First-principles data

Compound, Symmetry, Case, Theory, Remark, Principal ¹⁷⁷Hf hyperfine value (smallest in size) [MHz], Principal ¹⁷⁷Hf hyperfine value (middle in size) [MHz], Principal ¹⁷⁷Hf hyperfine value (largest in size) [MHz]
monoclinic HfO2, P21/c, "N on O's site next to Ti on Hf's site, charge +2, spin 1/2, on the O site with 3 Hf at a mean 2.08 Å, about C1 symmetry, nucleus: Hf with 7 O at 2.02 to 2.25 Å, 3.04 Å from the atom with the most spin", HSE06, hardly checked against measurements for such a metal; the isotropic part lacks core polarization, 26.5, 26.9, 35.1